With ωB97M-V//r²SCAN+rVV10, we obtain for the reaction O-H* + HfCp2Me2 → O-Hf(C5H5)Me2* + CpH (HfCp2Me2 = bis(cyclopentadienyl)dimethylhafnium) on OH-terminated amorphous Al<sub>2</sub>O<sub>3</sub> (7.2 OH nm⁻²) (1.11 nm² cell) (remark: r2SCAN+rVV10 missed its lab check on barriers; a lower path may exist; one patch of a glass that a learned potential made; the slab has a lower form) a saddle-point energy relative to the isolated reactants of -0.08 eV. With r²SCAN+rVV10, we obtain for the reaction Ru(tmm)(CO)3 → C7H5O3Ru* + H* (by C-H scission; Ru(tmm)(CO)3 = tricarbonyl(trimethylenemethane)ruthenium) on amorphous RuO<sub>2</sub> film on Ru(0001) bearing 3.8 OH/nm² (model of the native oxide on Ru) (1.57 nm² cell) (remark: this method missed its lab check on barriers; one patch of a glass that a learned potential made) a saddle-point energy relative to the isolated reactants of 0.30 eV. With optB88-vdW//r²SCAN+rVV10, we obtain for the reaction [C6H5N]H* + CoCp2 → [C6H5N]Co(C5H5)* + CpH (CoCp2 = bis(cyclopentadienyl)cobalt) at a full inhibitor layer of aniline (bound by aniline → C6H6N* + ½ H2; 2.0 per nm²) on pristine Co(0001) (1.47 nm² cell) (remark: not checked against measurements; a spectator ligand has slipped on or left its metal) a saddle-point energy relative to the isolated reactants of 0.58 eV and a ΔE<sub>r</sub> for forming the adsorbed products from the non-interacting reactants of 0.39 eV. Calculations on the reaction Ru(chd)(CO)3 → C9H7O3Ru* + H* (by C-H scission; Ru(chd)(CO)3 = tricarbonyl(1,3-cyclohexadiene)ruthenium) at a full inhibitor layer of butanethiol (bound by BuSH → C4H9S* + ½ H2; 5.7 per nm²), less one molecule per cell, on pristine Ru(0001) (1.57 nm² cell) with r²SCAN+rVV10 (remark: not checked against measurements; an unconfirmed saddle) yield a saddle-point energy relative to the isolated reactants of 0.81 eV, a reaction barrier from the adsorbed state of 1.30 eV and a change in transition-state energy on inhibition, inhibited minus uninhibited, most favourable site on each surface of 3.80 eV. Calculations on the reaction Al-O + H2O → Al-OH + H-O of one molecule with one Al-O bond in non-crystalline Zr<sub>2</sub>Al<sub>2</sub>O<sub>7</sub> (at one 2.08 Å bond picked as typical, with the attacked Al bonded to 5 O, and the leaving O to 2 Al and 2 Zr at angles of 91°, 94° and 109° to the bond) with r²SCAN on r²SCAN+rVV10 geometries (remark: barely checked against measurements; a learned potential made the glass; other bonds change too; probably about 0.2 eV too low, to judge by coupled cluster on molecules; the search is unsure in glasses with a metal) yield a transition state energy E<sub>TS</sub> (referenced to the free gas and pristine glass) of 1.83 eV and an activation energy relative to the molecule's lowest-energy state next to the bond of 0.69 eV. Calculations on the reaction O-H* + Ru(EtCp)(NC4H4) → O-Ru(EtCp)* + pyrrole (Ru(EtCp)(NC4H4) = (ethylcyclopentadienyl)(pyrrolyl)ruthenium) at a full inhibitor layer of acetic acid (bound by AcOH + OH* → C2H3O2* + H2O; 3.4 per nm²), less one molecule per cell, on OH-terminated amorphous SiO<sub>2</sub> (4.1 OH nm⁻²) (1.45 nm² cell) with optB88-vdW//r²SCAN+rVV10 (remark: not checked against measurements; one patch of a glass that a learned potential made; the slab has a lower form) yield a saddle-point energy relative to the isolated reactants of -0.08 eV, a reaction barrier from the adsorbed state of 1.23 eV, a change in transition-state energy on inhibition, inhibited minus uninhibited, most favourable site on each surface of 0.70 eV, a ΔE<sub>r</sub> for forming the adsorbed products from the non-interacting reactants of -0.30 eV and a reaction energy between isolated reactants and isolated products of 0.37 eV. With rev-vdW-DF2//r²SCAN+rVV10, we obtain for the reaction O-H* + Hf(OtBu)4 → O-Hf(OtBu)3* + tBuOH (Hf(OtBu)4 = tetrakis(tert-butoxo)hafnium) at a full inhibitor layer of butylphosphonic acid (bound by BuPO3H2 + OH* → PC4H10O3* + H2O; 3.3 per nm²), less one molecule per cell, on amorphous HfO2 with 6.7 OH per nm² (1.19 nm² cell) (remark: not checked against measurements; a surface atom is drawn up, over an unknown barrier; an unconfirmed saddle; one patch of a glass that a learned potential made) a saddle-point energy relative to the isolated reactants of -0.13 eV and a change in transition-state energy on inhibition, inhibited minus uninhibited, most favourable site on each surface of 1.38 eV. Calculations on the reaction [C4H9S]* + Ru(tmm)(CO)3 → [C4H9S]Ru(tmm)(CO)2* + CO (Ru(tmm)(CO)3 = tricarbonyl(trimethylenemethane)ruthenium) at a full inhibitor layer of butanethiol (bound by BuSH → C4H9S* + ½ H2; 5.6 per nm²) on bare TiN(100) surface (1.78 nm² cell) with r²SCAN+rVV10 (remark: not checked against measurements; from a constrained structure, not a true saddle; the reference layer relaxed to a lower form) yield a saddle-point energy relative to the isolated reactants of 4.77 eV. With RPBE//r²SCAN+rVV10, we obtain for the reaction Hf(NEtMe)4 → Hf(NEtMe)3* + NEtMe* (dissociative adsorption) on clean monoclinic ZrO<sub>2</sub>(-111) (1.33 nm² cell) (remark: r2SCAN+rVV10 missed its lab check on barriers; a lower path may exist; crowded by its periodic images) an energy of the transition state above the separated reactants of 1.34 eV and a barrier for the reverse reaction of 0.21 eV. With optB88-vdW//r²SCAN+rVV10, we obtain for the reaction C4H9S* + H2O → BuSH + OH* at a full inhibitor layer of butanethiol (bound by BuSH → C4H9S* + ½ H2; 6.1 per nm²) on pristine Cu(111) (1.48 nm² cell) (remark: r2SCAN+rVV10 missed its lab check on layers' densities and losses; a higher saddle may lie on the way) a saddle-point energy relative to the isolated reactants of 0.87 eV and a maximum activation energy from any minimum along the reaction path of 0.72 eV. Calculations on the reaction [C5H7O2]* + Mo(cht)(CO)3 → [C5H7O2]Mo(cht)(CO)2* + CO (Mo(cht)(CO)3 = tricarbonyl(cycloheptatriene)molybdenum) at a full inhibitor layer of acetylacetone (enol) (bound by Hacac + NH2* → C5H7O2* + NH3; 3.4 per nm²) on amorphous Si<sub>3</sub>N<sub>4</sub> with surface densities of 4.3 NH<sub>2</sub> and 4.3 NH per nm² (1.16 nm² cell) with ωB97M-V//r²SCAN+rVV10 (remark: not checked against measurements; an unconfirmed saddle; its edge-sharing tetrahedra may be unusually reactive; one patch of a glass that a learned potential made; the slab has a lower form) yield a saddle-point energy relative to the isolated reactants of 0.86 eV and a reaction barrier from the adsorbed state of 1.54 eV. With r²SCAN on r²SCAN+rVV10 geometries, we obtain for the reaction P-O + HF → P-F + H-O of one molecule with one P-O bond in P2O5-SiO2 glass with an atomic ratio Si:P of 8:1 (model composition Si<sub>32</sub>P<sub>4</sub>O<sub>74</sub>) (at one 1.58 Å bond picked for a low transition state, with the attacked P bonded to 4 O, and the leaving O to 1 P and 1 Si at an angle of 137° to the bond) (remark: barely checked against measurements; the glass is a bond-switching model; other bonds change too; probably about 0.2 eV too low, to judge by coupled cluster on molecules; the highest of 2 saddles; the H passes by way of another atom; a higher saddle may lie on the way) a transition state energy E<sub>TS</sub> (referenced to the free gas and pristine glass) of 0.71 eV and an activation energy relative to the molecule's lowest-energy state next to the bond of 1.36 eV.